Q: What does PBE+D3(BJ) give for a freestanding sheet of Mo1 S3 Te1 W1 [Pmn21] (2 layers) (remark: doubtful)?
A: The electron affinity is 5.17 eV.

Task: estimate the PBEsol result for a freestanding sheet of chromium triiodide (CrI3).
Answer: electron affinity 4.36 eV

Q: What does LDA give for a sheet of BiNbS2Se2 [Pm] (2 layers) (remark: doubtful)?
A: The electron affinity is 5.56 eV.

Q: What does HSE06@PBE give for a sheet of Sn4S7Se [Cm] (2 layers) (remark: doubtful)?
A: The electron affinity is 5.09 eV.

Q: What does r2SCAN give for the (11-20) face of Ga1 In2 P2 Sb1 [P3m1] (6.4 Å film)?
A: The electron affinity is 4.50 eV.

Q: What does PBE0@PBE give for the (001) surface of rock-salt KCl [Fm-3m] (12.5 Å film)?
A: The electron affinity is 0.63 eV.
In experiments on KCl (Fm-3m), the electron affinity is 0.4 eV.

Task: estimate the RPBE result for a freestanding sheet of Al4 S2 Se1 Te1 (remark: doubtful).
Answer: electron affinity 3.48 eV

Task: estimate the PBE result for the (11-20) face of Al2 Ca1 Si2 [P-3m1] (4.2 Å film).
Answer: electron affinity 3.65 eV

Q: What does HSE06@PBE give for the (010) face of silica (SiO2) [Pna21] (14.1 Å film)?
A: The electron affinity is 3.71 eV.
In the lab, SiO2 (amorphous) shows an electron affinity of 0.9 eV (298 K).

Task: estimate the HSE06 result for a substitutional vanadium impurity at the tungsten site in a sheet of tungsten disulfide (WS2) (under +0.5% of biaxial strain in its plane, 14.3% V) (remark: doubtful).
Answer: electron affinity 5.65 eV

Q: What does PW91 give for the (11-20) face of Föppl-structure lithium peroxide (6.3 Å film)?
A: The electron affinity is 2.22 eV.

Task: estimate the RPBE+D3 result for a freestanding sheet of Janus SnSSe (1 layer) (remark: doubtful).
Answer: electron affinity 4.89 eV

Q: What does r2SCAN give for the (11-20) face of Mg1 Se2 Zn1 [P3m1] (8.3 Å film)?
A: The electron affinity is 3.32 eV.

Q: What does PBE give for the (11-20) face of Ba1 F4 Sr1 [R-3m] (6.4 Å film)?
A: The electron affinity is 1.01 eV.

Q: What does HSE06@PBE give for the (11-20) face of C2 Pb1 Si1 [P63mc] (6.8 Å film)?
A: The electron affinity is 3.08 eV.

Q: What does r2SCAN+D3(BJ)-ATM give for the (001) face of Ge1 N2 O1 Si1 [P21] (4.8 Å film)?
A: The electron affinity is 3.77 eV.

Task: estimate the LDA result for the (010) face of Cd2 Se1 Te2 Zn1 [Imm2] (4.3 Å film).
Answer: electron affinity 3.90 eV

Task: estimate the r2SCAN+D3(BJ) result for a sheet of LiOH [P4/nmm] (1 layer).
Answer: electron affinity 0.72 eV

Q: What does HSE06 give for a freestanding sheet of Ge1 Sb2 Se2 Te2 [R3m] (1 layer) (remark: doubtful)?
A: The electron affinity is 5.58 eV.

Q: What does RPBE give for a sheet of InS?
A: The electron affinity is 4.26 eV.

Task: estimate the PBE0@PBE result for the (010) surface of Al2GeSiO7 [Cm] (3.9 Å film).
Answer: electron affinity 3.69 eV

Task: estimate the LDA result for the (010) face of Mg1 O2 Zn1 [Cm] (6.5 Å film).
Answer: electron affinity 3.80 eV

Task: estimate the PBE+D3(BJ) result for a freestanding sheet of In2 S1 Se1 [Cm] (2 layers) (remark: doubtful).
Answer: electron affinity 4.52 eV

Task: estimate the PBEsol result for the (010) face of Al5 As3 P1 Sb1 [Imm2] (4.1 Å film).
Answer: electron affinity 3.74 eV